formula  space group  case  method  remark  result
CsK3Cl4  R-3m  -  PBE  -  orientationally averaged effective hole mass (harmonic average) 1.880 m_0
O₈SiTi₃  C2/m  (001) plane strained biaxially by +0.8%  GFN1-xTB (tight binding)  -  orientationally averaged effective hole mass (harmonic average) 0.979 m_0; energy difference ΔE with respect to the unstrained lattice 1.201 meV atom⁻¹; average in-plane stress (σxx + σyy)/2 (tensile > 0) 2.693 GPa
SiGe  I-4m2  -0.8% biaxial strain in the (001) plane  GFN1-xTB (tight binding)  doubtful: the gap is so narrow that the bands may be inverted  orientationally averaged effective hole mass (harmonic average) 0.174 m_0
Zn3SeTe2  Imm2  -  r²SCAN  -  orientationally averaged effective hole mass (harmonic average) 0.250 m_0